Simulation summary

- Sn2PbBaO6 [P4/mmm, #123]: r²SCAN average electron effective mass 0.25 m0
- VGaY2O7 [Cm, #8]: GGA-PBEsol (remark: doubtful) average electron effective mass 3.84 m0
- ordered Sn0.75Ge0.25O2 [Pmmm, #47], [001]–[010] shear strain: +2.25%: GGA-PBE average electron effective mass 0.16 m0
- Pb3SnHf2O9 [P4/mmm]: PW91 (remark: doubtful) average electron effective mass 0.29 m0
- Zn3Al2SnO8 [Cm]: GGA-PBEsol average electron effective mass 0.27 m0
- ordered Li3P0.5As0.5 [P-6m2, #187], +4.5% biaxial strain parallel to (10-10): GGA-PBE average electron effective mass 0.31 m0
- YLuO3 [R-3c]: GGA-PBEsol average electron effective mass 0.46 m0
- InSbSe3 [R3m, #160], -1.5% biaxial strain parallel to (0001): PBEsol+D3 (remark: doubtful) average electron effective mass 0.20 m0
- Mo2W2S7Se [Cm, #8]: PBE+D3(BJ) (remark: doubtful) average electron effective mass 0.54 m0
- Zn2Pb4SeTe5 [Pm, #6], -2.4% biaxial strain parallel to (010): GLLB-SC (remark: doubtful) average electron effective mass 0.29 m0
- Hf2PbSrO6 [Fm-3m, #225], lattice parameters set to SrCaHf2O6 values: GGA-PBEsol average electron effective mass 0.36 m0
- tin monoxide [Pmn21, #31], -1% uniaxial strain parallel to [001]: PBE+D3(BJ) average electron effective mass 0.31 m0
- ZnCdSSe [Pmm2, #25]: DFT-LDA average electron effective mass 0.08 m0
- Cu2GaAlO4 [P-3m1]: PBE+U average electron effective mass 0.41 m0
- Hf2BiKO6 [Pmm2, #25]: r²SCAN (remark: doubtful) average electron effective mass 1.22 m0
- Sr2PbTi3O9 [P4/mmm], +0.5% biaxial strain in the (001) plane: GGA-PBE (remark: doubtful: the result may have an error that comes from the set-up or the analysis) average electron effective mass 0.64 m0
- SnZrPb2O6 [P4mm, #99]: GGA-PBEsol average electron effective mass 0.37 m0
- AlLuSi2O7 [C2/c, #15]: GGA-PBEsol average electron effective mass 0.43 m0
- AuNaCl2 [P3m1, #156]: PBE+D3(BJ) (remark: doubtful: the gap is so narrow that the bands may be inverted) average electron effective mass 0.12 m0
- tantalum pentoxide [Pmm2, #25], (001) plane strained biaxially by +2%, remaining dimensions unchanged: GGA-PBE average electron effective mass 0.57 m0
- BiCuSbCl [R3m, #160], at p = 1 GPa: DFT-LDA (remark: doubtful: the gap is so narrow that the bands may be inverted) average electron effective mass 0.24 m0
- Al2B3N4P [Imm2, #44], [001]–[100] shear strain: +1.12%: PBE+D3 average electron effective mass 0.52 m0
- Zn3CdMg2O6 [Cm, #8], -0.5% biaxial strain parallel to (001): GGA-PBE (remark: doubtful: the differences between the cells may be largely numerical noise or rounding) average electron effective mass 0.20 m0
- Hf2PbSnO6 [Amm2, #38]: GGA-PBE average electron effective mass 0.36 m0